DFT results

| Formula | Space group | System | Theory | Remark | Result |
|---|---|---|---|---|---|
| Sr2TeCl2 | P-3m1 | - | rev-vdW-DF2 | - | isotropic shear modulus μ (Hill approximation) 17.06 GPa; modulus of elasticity (Hill average) 44.23 GPa; single-crystal elastic constant C11 54.76 GPa; single-crystal elastic constant C12 26.66 GPa; single-crystal elastic constant C13 28.48 GPa |
| FePd14Pt | Amm2 | - | hybrid DFT (HSE06) | - | calculated band gap Eg 0.0 eV |
| Cr4GaZn | P4/nmm | - | DFT (PBEsol) | not the ground state; doubtful | Debye temperature from elastic wave velocities 493.9 K |
| Cr2Hf3Si4Ti | Amm2 | +2% axial strain in the [100] direction | hybrid DFT (HSE06) | - | density of electronic states g(E) within roughly 0.2 eV on either side of the Fermi level 0.320 states/eV per atom; E_strain 3.799 meV per atom; uniaxial stress (tension positive) 3.902 GPa |
| GeS6Sn2 | P-3m1 | cell parameters taken from Sn2GeSe6 | LDA (VWN) | - | calculated direct gap Eg,dir 0.494 eV |
| CSe2 | Pa-3 | external pressure of 1 GPa | rVV10 | - | V/N 27 Å³/atom |
| Na3SF | Pm-3m | - | DFT (r2SCAN) | - | strong-absorption onset (α = 10 μm⁻¹) 4.236 eV; spectral reflectance at 589 nm 8.937 %; n(589 nm) 1.853; extinction coefficient k at 589 nm 0.000; n(193 nm) 2.333; extinction coefficient k at 193 nm 0.671 |
| Ba2SnTe3 | C2/c | under biaxial strain of +0.75% in the (001) plane | DFT (r2SCAN) | - | V/N 42 Å³/atom |
| CsIO3 | R3m | - | PBEsol+D3(BJ) | - | electron effective mass 0.54 m_e |
| TiPt2S3Se3 | P3m1 | - | vdW-DF-C09 | - | density of electronic states g(E) within roughly 0.2 eV on either side of the Fermi level 0.181 states/eV per atom |
| Ge11PbSi2 | R3m | - | PET-OMat-S (machine-learned potential) | - | bulk modulus 54 GPa |
| AlLuTe4Zn | I-4 | - | GAM | doubtful: it includes the strain energy of another functional's geometry | enthalpy of formation -0.3 eV/atom |